Relaxed structures from a DFT study of CH3CH2O adsorbed on Mo(110) precovered with 2.3 (EtCp) per nm²

They can include metastable forms and reference structures, such as a clean host or a free molecule. Learned potentials proposed many of the starting structures, and made any amorphous part.

A slab (C30H41Mo100O), relaxed in rev-vdW-DF2 with the first 50 atoms held:
172
Lattice="13.6343 0 0 -4.5448 12.8545 0 0 0 25" pbc="T T F"
Mo 0 0 6
Mo 2.727 0 6
Mo 5.454 0 6
Mo 8.181 0 6
Mo 10.907 0 6
Mo -0.909 2.571 6
Mo 1.818 2.571 6
Mo 4.545 2.571 6
Mo 7.272 2.571 6
Mo 9.998 2.571 6
Mo -1.818 5.142 6
Mo 0.909 5.142 6
Mo 3.636 5.142 6
Mo 6.363 5.142 6
Mo 9.089 5.142 6
Mo -2.727 7.713 6
Mo 0 7.713 6
Mo 2.727 7.713 6
Mo 5.454 7.713 6
Mo 8.181 7.713 6
Mo -3.636 10.284 6
Mo -0.909 10.284 6
Mo 1.818 10.284 6
Mo 4.545 10.284 6
Mo 7.272 10.284 6
Mo 0.909 1.286 8.226
Mo 3.636 1.286 8.226
Mo 6.363 1.286 8.226
Mo 9.089 1.286 8.226
Mo 11.816 1.286 8.226
Mo 0 3.856 8.226
Mo 2.727 3.856 8.226
Mo 5.454 3.856 8.226
Mo 8.181 3.856 8.226
Mo 10.907 3.856 8.226
Mo -0.909 6.427 8.226
Mo 1.818 6.427 8.226
Mo 4.545 6.427 8.226
Mo 7.272 6.427 8.226
Mo 9.999 6.427 8.226
Mo -1.818 8.998 8.226
Mo 0.909 8.998 8.226
Mo 3.636 8.998 8.226
Mo 6.363 8.998 8.226
Mo 9.089 8.998 8.226
Mo -2.727 11.569 8.226
Mo 0 11.569 8.226
Mo 2.727 11.569 8.226
Mo 5.454 11.569 8.226
Mo 8.181 11.569 8.226
Mo 0.009 0.005 10.419
Mo 5.476 0.014 10.438
Mo 4.526 2.574 10.431
Mo 7.264 2.599 10.444
Mo 9.997 2.565 10.438
Mo 3.648 5.12 10.428
Mo -1.805 5.164 10.444
Mo 0.018 7.715 10.429
Mo 5.463 7.707 10.396
Mo -0.919 10.274 10.447
Mo 7.257 10.268 10.44
Mo 1.815 2.567 10.486
Mo 12.72 2.581 10.496
Mo 0.926 5.13 10.482
Mo 9.108 5.129 10.468
Mo 6.358 5.161 10.46
Mo -2.735 7.738 10.455
Mo 2.741 7.693 10.463
Mo 8.197 7.694 10.453
Mo 1.798 10.288 10.461
Mo 4.519 10.286 10.456
Mo 9.966 10.303 10.478
Mo -1.816 12.834 10.469
Mo 3.66 12.847 10.452
Mo 6.393 12.839 10.478
Mo 9.113 1.259 12.543
Mo 11.819 1.282 12.544
Mo -1.836 9.021 12.531
Mo -2.751 11.606 12.547
Mo 6.374 1.226 12.602
Mo 0.984 1.343 12.607
Mo 8.179 3.796 12.564
Mo -0.916 6.396 12.609
Mo 1.831 6.402 12.583
Mo 7.278 6.371 12.578
Mo 4.56 6.521 12.644
Mo 0.914 8.942 12.551
Mo 3.599 9.022 12.571
Mo 6.367 9.025 12.558
Mo 3.742 1.192 12.666
Mo 2.802 3.845 12.73
Mo 5.459 3.825 12.681
Mo 10.867 3.831 12.722
Mo 10.023 6.457 12.697
Mo 9.034 8.979 12.704
Mo -0.012 11.492 12.724
Mo 5.467 11.529 12.715
Mo 2.727 11.581 12.722
Mo 8.213 11.613 12.739
Mo -0.086 3.923 12.812
O 1.293 2.972 14.184
C 3.418 5.452 14.526
C 5.766 5.71 14.498
C 6.481 0.078 14.638
C 5.252 0.948 14.633
C 4.067 4.074 14.626
C -2.069 6.251 14.627
C 7.413 9.202 14.61
C 6.197 10.094 14.61
C 4.093 0.025 14.696
C 12.201 3.946 14.743
C -0.874 5.33 14.667
C 10.367 5.385 14.732
C 8.587 10.104 14.72
C 1.442 11.53 14.737
C 6.702 11.483 14.727
C 5.532 4.268 14.761
C 4.504 6.459 14.762
C 10.752 3.994 14.933
H 6.715 6.152 14.877
C -0.004 11.51 14.933
C 8.144 11.475 14.945
H 8.138 2.894 14.99
H 3.135 0.319 15.136
H 2.481 5.652 15.067
H 9.425 5.757 15.153
H -2.024 7.176 15.209
H 7.39 8.29 15.215
H -0.016 8.697 15.174
H 3.17 8.914 15.176
H 5.33 9.798 15.204
H 9.529 9.769 15.172
H 2.057 10.737 15.173
H 6.102 12.277 15.19
H 7.324 0.392 15.263
H 5.262 1.837 15.268
H -0.918 3.136 15.26
H 3.643 3.293 15.259
H -0.048 5.632 15.317
H 6.101 3.725 15.519
H -1.808 10.514 15.503
C 1.355 2.553 15.568
H 0.498 1.888 15.735
H 2.258 1.929 15.666
H 10.401 2.023 15.679
H -3.771 12.503 15.716
H 12.869 0.518 15.863
C 10.096 3.058 15.92
C -0.774 10.618 15.882
C 8.58 3.149 15.979
C 4.453 7.35 15.978
H 5.376 7.95 16.016
C 8.792 12.377 15.955
H 2.301 7.674 16.09
C 3.236 8.254 16.066
C -0.167 9.245 16.127
H 8.244 4.16 16.258
C 1.37 3.626 16.647
H 2.226 4.306 16.566
H 0.806 9.328 16.63
H 8.162 2.442 16.713
H 0.445 4.215 16.672
H -0.822 8.632 16.765
H 10.506 3.28 16.928
H 4.484 6.7 16.878
H -0.854 11.145 16.856
H 3.268 8.89 16.965
C 8.63 11.865 17.393
H 9.121 10.888 17.519
H 1.454 3.103 17.615
H 7.566 11.743 17.648
H 9.078 12.565 18.116

A slab (C30H41Mo100O), relaxed in rev-vdW-DF2 with the first 50 atoms held:
172
Lattice="13.6343 0 0 -4.5448 12.8545 0 0 0 25" pbc="T T F"
Mo 0 0 6
Mo 2.727 0 6
Mo 5.454 0 6
Mo 8.181 0 6
Mo 10.907 0 6
Mo -0.909 2.571 6
Mo 1.818 2.571 6
Mo 4.545 2.571 6
Mo 7.272 2.571 6
Mo 9.998 2.571 6
Mo -1.818 5.142 6
Mo 0.909 5.142 6
Mo 3.636 5.142 6
Mo 6.363 5.142 6
Mo 9.089 5.142 6
Mo -2.727 7.713 6
Mo 0 7.713 6
Mo 2.727 7.713 6
Mo 5.454 7.713 6
Mo 8.181 7.713 6
Mo -3.636 10.284 6
Mo -0.909 10.284 6
Mo 1.818 10.284 6
Mo 4.545 10.284 6
Mo 7.272 10.284 6
Mo 0.909 1.286 8.226
Mo 3.636 1.286 8.226
Mo 6.363 1.286 8.226
Mo 9.089 1.286 8.226
Mo 11.816 1.286 8.226
Mo 0 3.856 8.226
Mo 2.727 3.856 8.226
Mo 5.454 3.856 8.226
Mo 8.181 3.856 8.226
Mo 10.907 3.856 8.226
Mo -0.909 6.427 8.226
Mo 1.818 6.427 8.226
Mo 4.545 6.427 8.226
Mo 7.272 6.427 8.226
Mo 9.999 6.427 8.226
Mo -1.818 8.998 8.226
Mo 0.909 8.998 8.226
Mo 3.636 8.998 8.226
Mo 6.363 8.998 8.226
Mo 9.089 8.998 8.226
Mo -2.727 11.569 8.226
Mo 0 11.569 8.226
Mo 2.727 11.569 8.226
Mo 5.454 11.569 8.226
Mo 8.181 11.569 8.226
Mo 0.01 0.005 10.419
Mo 5.475 0.014 10.438
Mo 4.523 2.569 10.431
Mo 7.267 2.6 10.441
Mo 9.996 2.567 10.436
Mo 3.649 5.119 10.435
Mo -1.807 5.165 10.446
Mo 0.018 7.713 10.43
Mo 5.462 7.708 10.396
Mo -0.918 10.273 10.445
Mo 7.258 10.27 10.44
Mo -0.913 2.58 10.493
Mo 1.815 2.566 10.489
Mo 0.924 5.128 10.49
Mo 9.104 5.134 10.462
Mo 6.352 5.161 10.463
Mo -2.733 7.739 10.459
Mo 2.742 7.688 10.462
Mo 8.195 7.694 10.456
Mo 1.802 10.288 10.454
Mo 4.52 10.286 10.453
Mo 9.967 10.303 10.481
Mo -1.817 12.833 10.469
Mo 6.394 12.84 10.478
Mo 3.662 12.853 10.452
Mo 9.11 1.27 12.543
Mo 11.821 1.285 12.54
Mo 0.912 8.941 12.54
Mo -1.829 9.019 12.537
Mo -2.747 11.606 12.546
Mo 6.368 1.234 12.609
Mo 0.989 1.346 12.61
Mo 8.17 3.805 12.553
Mo -0.92 6.391 12.628
Mo 1.825 6.402 12.588
Mo 7.264 6.37 12.584
Mo 3.6 9.017 12.569
Mo 6.368 9.031 12.559
Mo 3.743 1.182 12.674
Mo 2.81 3.845 12.733
Mo 5.454 3.806 12.671
Mo 10.861 3.837 12.7
Mo 4.566 6.533 12.655
Mo 10.014 6.464 12.692
Mo 9.036 8.981 12.705
Mo 0.003 11.489 12.709
Mo 5.471 11.53 12.713
Mo 2.742 11.582 12.707
Mo 8.217 11.618 12.741
Mo -0.09 3.926 12.814
O 1.292 2.98 14.183
C 3.416 5.455 14.529
C 6.48 0.112 14.635
C 5.208 0.923 14.641
C 4.101 4.096 14.622
C 5.749 5.799 14.555
C -2.088 6.224 14.636
C 7.407 9.21 14.612
C 6.194 10.107 14.609
C -0.911 5.278 14.681
C 10.334 5.378 14.723
C 8.584 10.107 14.72
C 1.506 11.544 14.712
C 6.704 11.494 14.728
C -0.451 12.801 14.732
C 12.14 3.906 14.766
C 5.565 4.337 14.752
C 4.46 6.496 14.789
C 10.692 3.981 14.913
C 0.066 11.453 14.917
C 8.147 11.48 14.947
H 6.671 6.264 14.958
H 2.464 5.62 15.058
H 9.39 5.752 15.14
H 3.124 8.992 15.079
H 2.149 10.774 15.149
H 3.122 0.198 15.169
H -2.029 7.143 15.23
H 7.377 8.301 15.221
H 5.326 9.814 15.203
H 9.526 9.77 15.173
H 6.109 12.289 15.193
H 7.309 0.456 15.264
H 5.188 1.815 15.274
H -0.984 3.078 15.258
H 3.698 3.307 15.261
H -0.083 5.566 15.335
H 10.178 1.996 15.536
H 8.827 3.127 15.542
H 6.154 3.789 15.496
H -1.664 10.354 15.54
H 2.281 1.928 15.641
C 1.367 2.542 15.56
H -0.166 9.423 15.563
H 0.52 1.865 15.724
H -3.765 12.494 15.73
C 9.903 3.037 15.786
C -0.59 10.418 15.796
H 12.879 0.519 15.872
H 2.153 7.768 15.908
C 4.317 7.415 15.979
C 3.1 8.329 15.969
C 8.796 12.375 15.963
H 5.235 8.017 16.07
H 2.22 4.297 16.568
C 1.375 3.603 16.651
H 0.44 4.175 16.689
H 4.287 6.784 16.893
H 3.066 8.966 16.867
C 10.127 3.299 17.283
C -0.42 10.727 17.291
C 8.622 11.861 17.399
H 11.189 3.172 17.548
H 9.102 10.878 17.526
H -0.873 11.698 17.545
H 1.479 3.072 17.612
H 9.836 4.326 17.551
H 0.645 10.772 17.564
H 7.556 11.749 17.65
H 9.538 2.604 17.9
H -0.899 9.955 17.912
H 9.073 12.555 18.126

A slab (C30H41Mo100O), relaxed in rev-vdW-DF2 with the first 50 atoms held:
172
Lattice="13.6343 0 0 -4.5448 12.8545 0 0 0 25" pbc="T T F"
Mo 0 0 6
Mo 2.727 0 6
Mo 5.454 0 6
Mo 8.181 0 6
Mo 10.907 0 6
Mo -0.909 2.571 6
Mo 1.818 2.571 6
Mo 4.545 2.571 6
Mo 7.272 2.571 6
Mo 9.998 2.571 6
Mo -1.818 5.142 6
Mo 0.909 5.142 6
Mo 3.636 5.142 6
Mo 6.363 5.142 6
Mo 9.089 5.142 6
Mo -2.727 7.713 6
Mo 0 7.713 6
Mo 2.727 7.713 6
Mo 5.454 7.713 6
Mo 8.181 7.713 6
Mo -3.636 10.284 6
Mo -0.909 10.284 6
Mo 1.818 10.284 6
Mo 4.545 10.284 6
Mo 7.272 10.284 6
Mo 0.909 1.286 8.226
Mo 3.636 1.286 8.226
Mo 6.363 1.286 8.226
Mo 9.089 1.286 8.226
Mo 11.816 1.286 8.226
Mo 0 3.856 8.226
Mo 2.727 3.856 8.226
Mo 5.454 3.856 8.226
Mo 8.181 3.856 8.226
Mo 10.907 3.856 8.226
Mo -0.909 6.427 8.226
Mo 1.818 6.427 8.226
Mo 4.545 6.427 8.226
Mo 7.272 6.427 8.226
Mo 9.999 6.427 8.226
Mo -1.818 8.998 8.226
Mo 0.909 8.998 8.226
Mo 3.636 8.998 8.226
Mo 6.363 8.998 8.226
Mo 9.089 8.998 8.226
Mo -2.727 11.569 8.226
Mo 0 11.569 8.226
Mo 2.727 11.569 8.226
Mo 5.454 11.569 8.226
Mo 8.181 11.569 8.226
Mo 0.003 0.007 10.432
Mo 8.196 0.009 10.444
Mo 9.998 2.564 10.438
Mo 3.646 5.11 10.444
Mo -1.8 5.169 10.442
Mo 0.024 7.724 10.423
Mo 5.463 7.698 10.395
Mo -0.915 10.268 10.437
Mo 7.265 10.26 10.433
Mo 2.725 0.009 10.502
Mo 5.465 0.02 10.457
Mo 1.803 2.569 10.475
Mo 4.522 2.551 10.451
Mo 7.255 2.59 10.459
Mo 12.717 2.571 10.478
Mo 6.367 5.149 10.464
Mo 9.115 5.117 10.476
Mo 0.924 5.151 10.453
Mo 2.737 7.702 10.473
Mo 8.208 7.684 10.459
Mo 10.9 7.728 10.466
Mo 1.802 10.293 10.455
Mo 4.518 10.286 10.454
Mo 9.976 10.303 10.478
Mo 6.389 12.836 10.474
Mo 9.123 1.269 12.519
Mo -1.83 9.03 12.545
Mo 6.373 9.001 12.545
Mo 0.914 1.342 12.65
Mo 11.848 1.273 12.557
Mo 8.19 3.786 12.577
Mo 2.813 3.953 12.615
Mo 7.293 6.347 12.588
Mo -0.884 6.422 12.589
Mo 1.833 6.42 12.595
Mo 0.964 9.011 12.588
Mo 3.651 8.999 12.565
Mo -2.739 11.535 12.559
Mo 6.302 1.208 12.654
Mo 3.613 1.254 12.7
Mo 5.496 3.777 12.717
Mo 10.888 3.83 12.735
Mo -0.018 3.889 12.697
Mo 10.053 6.438 12.722
Mo 4.577 6.5 12.656
Mo 9.02 8.96 12.718
Mo -0.042 11.53 12.665
Mo 5.482 11.519 12.701
Mo 8.2 11.587 12.736
Mo 2.802 11.599 12.76
O 2.103 1.185 14.402
C 3.391 5.394 14.511
C 5.746 5.64 14.529
C 5.11 0.145 14.592
C 4.042 4.013 14.597
C -0.742 5.295 14.628
C -1.944 6.207 14.632
C 7.389 9.174 14.608
C 6.157 10.045 14.597
C 1.188 10.734 14.563
C 6.624 0.06 14.656
C -1.281 3.908 14.714
C 10.502 5.321 14.732
C 8.547 10.098 14.727
C 6.634 11.442 14.721
C 5.494 4.198 14.798
C 4.481 6.394 14.774
C 2.447 11.487 14.844
C 0.027 11.623 14.793
C 10.911 3.936 14.944
H 6.691 6.076 14.919
H 1.119 9.68 14.898
C 8.075 11.461 14.949
H 8.267 2.93 15.032
H -1.847 9.487 15.039
H 2.462 5.571 15.079
H 7.199 0.805 15.218
H 4.608 0.942 15.151
H -0.709 3.103 15.183
H 1.717 3.066 15.226
H 3.589 3.216 15.174
H 9.556 5.677 15.159
H -1.899 7.113 15.243
H 7.374 8.264 15.216
H 3.196 8.874 15.161
H 5.287 9.73 15.177
H 9.484 9.782 15.2
H 6.019 12.224 15.188
H 0.104 5.577 15.264
C 1.683 1.994 15.509
H 6.043 3.646 15.565
H 3.148 11.169 15.619
H -1.899 11.943 15.649
H 0.622 1.778 15.702
H 10.522 1.957 15.664
H -3.877 12.473 15.788
H 12.777 0.511 15.872
C 10.251 2.996 15.927
C -1.009 11.327 15.853
C 8.737 3.128 16.02
C 4.405 7.279 15.994
H 2.25 7.655 16.029
C 3.202 8.209 16.045
C -1.413 9.863 15.99
C 8.681 12.363 15.982
H 5.335 7.867 16.062
H -0.561 9.214 16.246
H 8.433 4.134 16.347
H 3.54 1.892 16.683
H 8.318 2.403 16.735
C 2.457 1.736 16.795
H -2.177 9.741 16.774
H -0.613 11.669 16.832
H 10.686 3.188 16.93
H 4.4 6.625 16.892
H 3.215 8.84 16.948
H 2.3 0.712 17.16
C 8.451 11.853 17.413
H 2.099 2.435 17.568
H 8.915 10.865 17.557
H 7.376 11.752 17.628
H 8.884 12.543 18.153

A slab (C30H41Mo100O), relaxed in rev-vdW-DF2 with the first 50 atoms held:
172
Lattice="13.6343 0 0 -4.5448 12.8545 0 0 0 25" pbc="T T F"
Mo 0 0 6
Mo 2.727 0 6
Mo 5.454 0 6
Mo 8.181 0 6
Mo 10.907 0 6
Mo -0.909 2.571 6
Mo 1.818 2.571 6
Mo 4.545 2.571 6
Mo 7.272 2.571 6
Mo 9.998 2.571 6
Mo -1.818 5.142 6
Mo 0.909 5.142 6
Mo 3.636 5.142 6
Mo 6.363 5.142 6
Mo 9.089 5.142 6
Mo -2.727 7.713 6
Mo 0 7.713 6
Mo 2.727 7.713 6
Mo 5.454 7.713 6
Mo 8.181 7.713 6
Mo -3.636 10.284 6
Mo -0.909 10.284 6
Mo 1.818 10.284 6
Mo 4.545 10.284 6
Mo 7.272 10.284 6
Mo 0.909 1.286 8.226
Mo 3.636 1.286 8.226
Mo 6.363 1.286 8.226
Mo 9.089 1.286 8.226
Mo 11.816 1.286 8.226
Mo 0 3.856 8.226
Mo 2.727 3.856 8.226
Mo 5.454 3.856 8.226
Mo 8.181 3.856 8.226
Mo 10.907 3.856 8.226
Mo -0.909 6.427 8.226
Mo 1.818 6.427 8.226
Mo 4.545 6.427 8.226
Mo 7.272 6.427 8.226
Mo 9.999 6.427 8.226
Mo -1.818 8.998 8.226
Mo 0.909 8.998 8.226
Mo 3.636 8.998 8.226
Mo 6.363 8.998 8.226
Mo 9.089 8.998 8.226
Mo -2.727 11.569 8.226
Mo 0 11.569 8.226
Mo 2.727 11.569 8.226
Mo 5.454 11.569 8.226
Mo 8.181 11.569 8.226
Mo 0.009 0.004 10.419
Mo 5.475 0.015 10.437
Mo 4.524 2.571 10.432
Mo 7.265 2.6 10.444
Mo 9.996 2.567 10.439
Mo 3.649 5.12 10.431
Mo -1.806 5.164 10.445
Mo 0.018 7.715 10.427
Mo 5.463 7.708 10.396
Mo -0.919 10.274 10.445
Mo 7.258 10.269 10.44
Mo 1.814 2.565 10.485
Mo 12.719 2.581 10.496
Mo 0.925 5.129 10.483
Mo 9.107 5.13 10.469
Mo 6.356 5.159 10.465
Mo -2.736 7.739 10.457
Mo 2.742 7.69 10.46
Mo 8.195 7.691 10.457
Mo 1.802 10.289 10.454
Mo 4.521 10.286 10.454
Mo 9.966 10.302 10.48
Mo -1.817 12.833 10.468
Mo 6.393 12.839 10.478
Mo 3.661 12.851 10.451
Mo 9.114 1.265 12.54
Mo 11.819 1.283 12.544
Mo 0.914 8.944 12.537
Mo -1.83 9.019 12.536
Mo -2.748 11.605 12.546
Mo 6.364 1.232 12.605
Mo 0.986 1.342 12.607
Mo 8.172 3.801 12.569
Mo -0.915 6.398 12.612
Mo 1.826 6.403 12.582
Mo 7.268 6.369 12.586
Mo 4.564 6.531 12.648
Mo 3.601 9.019 12.569
Mo 6.368 9.029 12.559
Mo 3.741 1.183 12.672
Mo 2.8 3.842 12.723
Mo 5.451 3.812 12.678
Mo 10.864 3.834 12.724
Mo 10.021 6.458 12.7
Mo 9.037 8.977 12.703
Mo 0.001 11.489 12.708
Mo 5.472 11.529 12.716
Mo 2.742 11.584 12.708
Mo 8.216 11.614 12.741
Mo -0.089 3.923 12.813
O 1.294 2.973 14.18
C 3.39 5.461 14.512
C 5.73 5.774 14.548
C 6.479 0.106 14.633
C 5.211 0.924 14.641
C 4.063 4.095 14.616
C -2.055 6.252 14.633
C 7.407 9.2 14.611
C 6.197 10.101 14.612
C 12.199 3.941 14.745
C -0.868 5.321 14.669
C 10.374 5.393 14.736
C 8.586 10.094 14.719
C 1.498 11.54 14.713
C 6.711 11.486 14.733
C -0.453 12.807 14.729
C 5.523 4.319 14.76
C 4.449 6.491 14.776
C 10.75 3.999 14.936
H 6.66 6.228 14.948
C 0.057 11.456 14.916
C 8.154 11.468 14.948
H 8.13 2.909 14.99
H 2.442 5.637 15.044
H 3.128 8.989 15.083
H 2.139 10.768 15.149
H 3.122 0.208 15.164
H 9.434 5.771 15.157
H -2 7.177 15.217
H 7.375 8.29 15.219
H 5.328 9.809 15.205
H 9.528 9.753 15.169
H 6.117 12.284 15.197
H 7.31 0.444 15.261
H 5.194 1.816 15.274
H -0.925 3.127 15.26
H 3.651 3.309 15.25
H -0.038 5.615 15.316
H 6.093 3.765 15.509
H -1.677 10.356 15.528
H 2.274 1.921 15.646
C 1.366 2.542 15.56
H -0.175 9.432 15.574
H 0.514 1.871 15.726
H 10.388 2.031 15.682
H -3.75 12.483 15.71
C -0.606 10.426 15.795
H 12.895 0.503 15.88
C 10.087 3.067 15.923
H 2.156 7.773 15.924
C 8.572 3.165 15.979
C 4.318 7.403 15.973
C 3.108 8.327 15.973
C 8.815 12.36 15.958
H 5.241 7.997 16.064
H 8.24 4.178 16.253
C 1.38 3.607 16.647
H 2.231 4.294 16.565
H 8.15 2.463 16.715
H 0.451 4.188 16.68
H 10.497 3.287 16.931
H 4.285 6.766 16.883
H 3.087 8.964 16.872
C -0.456 10.748 17.289
C 8.667 11.838 17.395
H 9.154 10.857 17.509
H -0.916 11.719 17.53
H 1.475 3.078 17.61
H 0.605 10.799 17.576
H 7.606 11.719 17.661
H -0.941 9.978 17.91
H 9.126 12.53 18.117

A slab (C30H41Mo100O), relaxed in rev-vdW-DF2 with the first 50 atoms held:
172
Lattice="13.6343 0 0 -4.5448 12.8545 0 0 0 25" pbc="T T F"
Mo 0 0 6
Mo 2.727 0 6
Mo 5.454 0 6
Mo 8.181 0 6
Mo 10.907 0 6
Mo -0.909 2.571 6
Mo 1.818 2.571 6
Mo 4.545 2.571 6
Mo 7.272 2.571 6
Mo 9.998 2.571 6
Mo -1.818 5.142 6
Mo 0.909 5.142 6
Mo 3.636 5.142 6
Mo 6.363 5.142 6
Mo 9.089 5.142 6
Mo -2.727 7.713 6
Mo 0 7.713 6
Mo 2.727 7.713 6
Mo 5.454 7.713 6
Mo 8.181 7.713 6
Mo -3.636 10.284 6
Mo -0.909 10.284 6
Mo 1.818 10.284 6
Mo 4.545 10.284 6
Mo 7.272 10.284 6
Mo 0.909 1.286 8.226
Mo 3.636 1.286 8.226
Mo 6.363 1.286 8.226
Mo 9.089 1.286 8.226
Mo 11.816 1.286 8.226
Mo 0 3.856 8.226
Mo 2.727 3.856 8.226
Mo 5.454 3.856 8.226
Mo 8.181 3.856 8.226
Mo 10.907 3.856 8.226
Mo -0.909 6.427 8.226
Mo 1.818 6.427 8.226
Mo 4.545 6.427 8.226
Mo 7.272 6.427 8.226
Mo 9.999 6.427 8.226
Mo -1.818 8.998 8.226
Mo 0.909 8.998 8.226
Mo 3.636 8.998 8.226
Mo 6.363 8.998 8.226
Mo 9.089 8.998 8.226
Mo -2.727 11.569 8.226
Mo 0 11.569 8.226
Mo 2.727 11.569 8.226
Mo 5.454 11.569 8.226
Mo 8.181 11.569 8.226
Mo 5.465 0.008 10.437
Mo 1.801 2.586 10.424
Mo 7.265 2.562 10.441
Mo 0.913 5.134 10.437
Mo 9.101 5.156 10.444
Mo -0.007 7.696 10.445
Mo 10.9 7.711 10.377
Mo -0.919 10.268 10.436
Mo 4.56 10.282 10.447
Mo 7.256 10.295 10.423
Mo 9.975 10.293 10.448
Mo 2.728 0.004 10.486
Mo 10.935 0.004 10.459
Mo 4.523 2.597 10.469
Mo 9.976 2.584 10.459
Mo 12.716 2.562 10.48
Mo -1.804 5.144 10.458
Mo 6.366 5.123 10.472
Mo 3.624 5.173 10.456
Mo 2.709 7.725 10.484
Mo 5.45 7.705 10.481
Mo 8.156 7.722 10.461
Mo 1.813 10.302 10.465
Mo 3.658 12.839 10.465
Mo -4.529 12.851 10.451
Mo 6.346 1.298 12.549
Mo 11.768 1.301 12.541
Mo -0.858 6.422 12.544
Mo 9.088 8.977 12.518
Mo 9.088 1.247 12.553
Mo 3.679 1.281 12.557
Mo 5.406 3.865 12.565
Mo 4.588 6.397 12.618
Mo 9.96 6.424 12.589
Mo 1.784 6.494 12.623
Mo -1.845 9.017 12.568
Mo 3.57 9.011 12.592
Mo 2.767 11.535 12.576
Mo 0.921 1.32 12.71
Mo 8.162 3.809 12.716
Mo -0.012 3.886 12.683
Mo 2.693 3.855 12.684
Mo 10.883 3.92 12.7
Mo 7.287 6.397 12.697
Mo 0.782 9.044 12.706
Mo 6.38 9.036 12.721
Mo -2.709 11.535 12.686
Mo 0.024 11.614 12.748
Mo 5.454 11.56 12.698
Mo 8.176 11.576 12.682
O 3.32 7.36 14.074
C 2.509 1.98 14.563
C 10.102 5.327 14.626
C 8.83 6.143 14.63
C -0.804 9.215 14.62
C 8.013 9.708 14.597
C -2.001 10.129 14.615
C 9.673 3.907 14.724
C 7.713 5.165 14.741
C 0.384 10.103 14.726
C -1.465 11.516 14.726
C 0.346 2.767 14.807
C 2.649 3.44 14.809
C 1.256 3.922 14.772
C 5.843 10.486 14.825
C 8.114 11.163 14.828
C 6.739 11.655 14.85
H 3.367 1.343 14.854
C 1.131 1.538 14.852
C 8.236 3.822 14.938
H 8.864 9.057 14.866
C 6.638 9.252 14.867
C -0.02 11.484 14.967
H 1.336 9.754 15.139
H 11.56 0.9 15.25
H 10.318 3.129 15.154
H 0.961 4.877 15.208
H 6.745 5.435 15.178
H 10.939 5.676 15.24
H -0.856 8.304 15.227
H -2.85 9.847 15.244
H 2.721 12.145 15.237
H -2.055 12.297 15.213
H 9.88 0.357 15.347
H -0.648 2.829 15.255
H 8.808 7.031 15.269
H 4.845 10.542 15.267
H 8.897 11.608 15.448
H 0.866 0.699 15.5
H 6.547 2.633 15.521
H 4.657 3.457 15.498
C 3.499 7.625 15.488
H 6.4 8.411 15.523
C 10.915 0.064 15.596
H 8.092 1.802 15.607
H 3.713 8.703 15.596
H 5.122 0.581 15.669
H 3.844 4.999 15.696
C 7.603 2.771 15.811
C 3.693 3.914 15.794
H 4.396 7.076 15.826
H 1.375 7.717 15.902
C 0.678 12.379 15.972
C 2.155 12.063 16.188
H 2.128 6.161 16.323
C 2.282 7.246 16.307
H 2.302 11.047 16.589
H 0.149 12.281 16.943
H 2.606 12.769 16.9
C 6.506 12.762 17.118
C 3.376 3.542 17.249
C 7.7 3.109 17.306
H 2.418 7.587 17.345
H 3.278 2.45 17.361
H 7.542 12.523 17.402
H 7.184 4.056 17.528
H 5.86 11.949 17.483
H 10.76 0.835 17.634
H 8.75 3.217 17.619
H 2.428 3.995 17.579
H 7.238 2.321 17.921
H 4.173 3.882 17.93
